According to WC, a neutral Rh interstitial in LaRhAl11 in P-1 (26-atom cell, from the pure elements) (remark: doubtful: it includes the strain energy of another functional's geometry) has a defect formation enthalpy ΔH_f of -0.43 eV.
At the SevenNet-l3i5+D3(BJ) (machine-learned potential) level, a neutral La vacancy (site 2 of 3) in La3LuO6 in Pm (30-atom cell, from the pure elements) shows a defect formation enthalpy ΔH_f of 10.83 eV.
According to BLYP, a neutral copper antisite on the chromium site (Cu(Cr)) in Cr₄ZnCuS₈ in I4̄m2 (28-atom supercell, elemental reference states) (remark: doubtful: it includes the strain energy of another functional's geometry) has a defect formation enthalpy ΔH_f of 2.52 eV.
At the HSE06 level, a neutral oxygen monovacancy (V(O)) (site 1 of 2) in ScYO₃ in R3 (30-atom supercell, elemental reference states) shows a defect formation enthalpy ΔH_f of 6.75 eV.
According to r²SCAN+rVV10, a neutral zinc monovacancy (v(Zn)) in ZnV₄C₂S in P6̄m2 (32-atom supercell, elemental reference states) has a defect formation enthalpy ΔH_f of 2.31 eV.
According to PET-OMAD-S (machine-learned potential), a neutral tin monovacancy (V(Sn)) (4-fold site) in Sn₃ZnIr₄Sr₂ in P4̄m2 (30-atom supercell, elemental reference states) has a defect formation enthalpy ΔH_f of 2.27 eV.
According to r²SCAN+D4, a neutral aluminum monovacancy (V(Al)) in ordered In₀.₇₅Al₀.₂₅P₀.₅As₀.₅ in C2 (32-atom supercell, elemental reference states) has a defect formation enthalpy ΔH_f of 4.76 eV.
At the PET-OMat-S (machine-learned potential) level, a neutral selenium antisite on the tellurium site (Se(Te)) (site 1 of 2) in ordered GeSe₀.₂₅Te₀.₇₅ in Pm (32-atom supercell, elemental reference states) shows a defect formation enthalpy ΔH_f of -0.21 eV.
According to PET-OMat-S (machine-learned potential), a neutral S vacancy (site 1 of 3) in MgZn5S3Te3 in P3m1 (36-atom cell, from the pure elements) has a defect formation enthalpy ΔH_f of 3.13 eV.
At the TM level, a neutral sulfur monovacancy (V(S)) (site 7 of 7) in ordered NbMoS₃.₅Se₀.₅ in P3m1 (36-atom supercell, elemental reference states) (remark: doubtful: it includes the strain energy of another functional's geometry) shows a defect formation enthalpy ΔH_f of 2.97 eV.
At the vdW-DF-C09 level, a neutral magnesium antisite on the indium site (Mg(In)) in InIr₂Mg in Fm3̄m (32-atom supercell, elemental reference states) (remark: doubtful: it includes the strain energy of another functional's geometry) shows a defect formation enthalpy ΔH_f of -0.19 eV.
At the PBEsol level, a neutral antimony antisite on the indium site (Sb(In)) in ordered In₀.₂₅Al₀.₇₅As₀.₅Sb₀.₅ in Cmm2 (32-atom supercell, elemental reference states) shows a defect formation enthalpy ΔH_f of 1.44 eV.
At the PET-OMat-S (machine-learned potential) level, a neutral Cu-on-Ni antisite in NiCuAl3 in R3m (35-atom cell, from the pure elements) shows a defect formation enthalpy ΔH_f of 0.55 eV.
At the OFR2 level, a neutral niobium monovacancy (V(Nb)) (next to 8 Nb) in WNb₅ in Cmmm (24-atom simulation cell, W-rich chemical potentials) (remark: doubtful: it includes the strain energy of another functional's geometry) shows a defect formation enthalpy ΔH_f of 2.99 eV.
According to r2SCAN, a neutral manganese monovacancy (V(Mn)) in a sheet of Mn₂TiS₆ (27-atom supercell, elemental reference states) has a defect formation enthalpy ΔH_f of 4.61 eV.
At the SevenNet-l3i5 (machine-learned potential) level, a neutral tellurium monovacancy (V(Te)) (site 1 of 2) in ordered Cd₀.₈Hg₀.₂S₀.₆Te₀.₄ in Cm (30-atom supercell, elemental reference states) shows a defect formation enthalpy ΔH_f of 1.90 eV.
At the SevenNet-l3i5 (machine-learned potential) level, a neutral B interstitial in Ta2WSe4Te2 in P3m1 (36-atom cell, from the pure elements) (remark: doubtful: it includes the strain energy of another functional's geometry) shows a defect formation enthalpy ΔH_f of 1.55 eV.
At the PET-OMAD-S (machine-learned potential) level, a neutral C interstitial in Sc2NiIn in P4/mmm (32-atom cell, from the pure elements) shows a defect formation enthalpy ΔH_f of -0.56 eV.
According to r2SCAN, a neutral Ca vacancy in Ca2Pt4ZnSn3 in P-4m2 (30-atom cell, from the pure elements) has a defect formation enthalpy ΔH_f of 3.18 eV.
According to HSE06, a neutral antimony monovacancy (V(Sb)) (site 3 of 4) in GaKSb₄ in Pnma (48-atom supercell, elemental reference states) (remark: doubtful: it includes the strain energy of another functional's geometry) has a defect formation enthalpy ΔH_f of 1.78 eV.
At the r2SCAN level, a neutral Ni vacancy in Co2PdNi in P-6m2 (36-atom cell, from the pure elements) shows a defect formation enthalpy ΔH_f of 1.69 eV.
At the optB88-vdW level, a neutral copper antisite on the gold site (Cu(Au)) (next to 3 Au) in CuAu₃La₂ in Pmm2 (24-atom supercell, elemental reference states) (remark: doubtful: it includes the strain energy of another functional's geometry) shows a defect formation enthalpy ΔH_f of 0.74 eV.
According to SevenNet-0 (machine-learned potential), a neutral Rh vacancy (site 2 of 4) in Rh8Pt3 in C2/m (33-atom cell, Rh-rich) has a defect formation enthalpy ΔH_f of 1.13 eV.
According to PET-OMat-S (machine-learned potential), a neutral zinc antisite on the tellurium site (Zn(Te)) in Zn₂BeSe₂Te in P3m1 (24-atom supercell, elemental reference states) has a defect formation enthalpy ΔH_f of 3.87 eV.